Simulation summary

formula; symmetry; functional; result
trigonal NaTl3Zn2F8; P-3m1; r²SCAN; "energy above the convex hull 62 meV atom⁻¹; cohesive energy (E_coh) 3.55 eV per atom; ρ_calc 6.39 g/cm³; formation energy with SOC -2.268 eV per atom"
orthorhombic TiVMo3; Cmcm; r²SCAN; "shear modulus μ 53.1 GPa; elastic modulus (E) 147 GPa; Poisson's ratio σ 0.39; ρ_calc 8.50 g/cm³; modulus of hydrostatic compression 217 GPa; universal anisotropy factor AU 2.2"
Ba2Mg2As2O; C2/m; r²SCAN; "average net Bader charge per Ba atom 1.37 e; average net Bader charge per Mg atom 1.62 e; average net Bader charge per As atom -2.17 e; average net Bader charge per O atom -1.66 e"
NaLiYb2F8; Cmcm; r²SCAN; on-site magnetic moment m_Yb 0.98 μ_B
orthorhombic Zr3PdN; Cmcm; r²SCAN; electronic density of states at the Fermi level N(EF) 0.51 per eV per atom
hexagonal Ti2PdAs2; P63/mmc; r²SCAN; "Ti 3d orbital occupancy per atom 2.9; mean energy of the filled titanium 3d states measured from the Fermi level -2.13 eV; Pd 4d orbital occupancy per atom 9.1; mean energy of the filled palladium 4d states measured from the Fermi level -4.54 eV; As 4s orbital occupancy per atom 1.6; mean energy of the filled arsenic 4s states measured from the Fermi level -12.27 eV"
SnCl2F2; P-1; r2SCAN+rVV10; "electron DOS effective mass 0.75 mₑ; effective density of states for electrons at T = 300 K 1.6e+19 cm⁻³; energy distance from the lowest conduction band to the next 1.53 eV; hole effective mass mh* 2.4 mₑ; hole DOS mass mdh 6.8 mₑ; effective density of states at the valence band edge at 300 K 4.5e+20 cm⁻³"
monoclinic PdH6C4O4; P21/m; r2SCAN+rVV10; ρ_calc 2.30 g/cm³